Simulation summary

| formula | space group | system | method | result |
|---|---|---|---|---|
| Sc₂S₃ (scandium sesquisulfide) | No. 70 | Pd-on-Sc substitution | r2SCAN, against HSE06's band edges | donor transition level below the conduction band minimum 1.09 eV; defect acceptor level above the valence band edge 1.41 eV; depth of the deepest CTL from the closest band edge 0.90 eV |
| wurtzite-derived Mg₂PN₃ | - | Ru-on-P substitution | r2SCAN, against HSE06's band edges | donor transition level below the conduction band minimum 3.69 eV; defect acceptor level above the valence band edge 2.78 eV; depth of the deepest CTL from the closest band edge 2.28 eV |
| PdGeS₃ | No. 12 | Sb-on-Ge substitution | r2SCAN+rVV10, against HSE06's band edges | donor transition level below the conduction band minimum 0.92 eV; defect acceptor level above the valence band edge 1.80 eV; depth of the deepest CTL from the closest band edge 0.92 eV |
| post-perovskite magnesium metagermanate | - | Cr-on-Ge substitution | r2SCAN, against HSE06's band edges | donor transition level below the conduction band minimum 3.24 eV; defect acceptor level above the valence band edge 2.32 eV; depth of the deepest CTL from the closest band edge 2.32 eV |
| YMoN₃ | No. 15 | Ta-on-Mo substitution | r2SCAN, against HSE06's band edges | donor transition level below the conduction band minimum 2.01 eV; defect acceptor level above the valence band edge 0.97 eV; depth of the deepest CTL from the closest band edge 0.97 eV |
| AlSiCN | No. 156 | Se at an interstitial site | r2SCAN, against HSE06's band edges | donor transition level below the conduction band minimum 3.12 eV; defect acceptor level above the valence band edge 4.40 eV; depth of the deepest CTL from the closest band edge 1.30 eV |
| orthorhombic Y₂TiO₅ | No. 62 | Mg at an interstitial site | r2SCAN, against HSE06's band edges | donor transition level below the conduction band minimum 0.65 eV; depth of the deepest CTL from the closest band edge 1.13 eV |
| monoclinic Cu2GeS3 | Cc | interstitial Zn | r2SCAN, against HSE06's band edges | donor transition level below the conduction band minimum 0.84 eV; depth of the deepest CTL from the closest band edge 0.35 eV |